DFT results

amorphous InGaZnO4 of low density (5.53 g/cm³), O atom (bonded to 2 In and 2 Zn; 3.66 Å from the defect) at interstitial H (charge -1; as a hydroxyl; nearest metals In at 2.6 Å, In at 2.7 Å, In at 2.9 Å, Ga at 3.1 Å and In at 3.3 Å) by LAK on r2SCAN geometries (remark: such values missed their lab check; a learned potential made the glass; metals trap two of the electrons, and in HSE06 such forms are almost never as stable as charge +1) => ¹⁷O NMR quadrupolar coupling parameter C_Q 3.22 MHz